Computed values

zirconium tantalum carbide (ZrTaC2) (Pmmn, orthorhombic), (010) surface plane, 4.6 Å film; optB88-vdW (remark: doubtful: it includes the strain energy of another functional's geometry); surface energy per unit area 2.0 J/m²
CaLa2Ir intermetallic, (11-20) thin film, about 8 Å thick (on the ordered crystal's own axes), with Y for the outermost Ca; PBEsol (remark: doubtful); magnetic moment 0.2 μ_B/atom
YMnCo4 intermetallic (F-43m, cubic); HSE06; density of states within about 0.4 eV of the Fermi energy 0.374 states/eV per atom; DOS spin polarization near E_F -14.96 %; highest spin magnetic moment among all atomic sites 4.172 Bohr magnetons
PtPd2Cu intermetallic (Cmcm, orthorhombic), (001) surface plane, 5.7 Å film; r2SCAN; average nearest-neighbour interatomic distance 2.625 Å; z_max − z_min of the slab's atomic positions 3.894 Å; shortest interatomic distance d_min 2.544 Å
Sc2Fe3Si (P63/mmc), Ge substituting for Si, 1 in 6; r2SCAN; a 5.008 Å; lattice constant c 8.091 Å; mean distance between the dopant and its 6 nearest neighbours 2.539 Å; change in average atomic volume 0.636 %
Ag2CuAl2 intermetallic (R3m, rhombohedral); r2SCAN; density of states within about 0.4 eV of the Fermi energy 0.279 states/eV per atom
lead titanium oxide (Pb2Ti3O8) (C2/m, monoclinic); optPBE-vdW; CBM effective mass 1.37 m_e
barium strontium calcium telluride (Ba2SrCaTe4) (P2/m, monoclinic), Bi substituting for Te (BiTe) (next to 3 Ba, 2 Ca and 1 Sr), 1 in 16; vdW-DF-C09 (remark: doubtful: it includes the strain energy of another functional's geometry); substitution energy 2.8 eV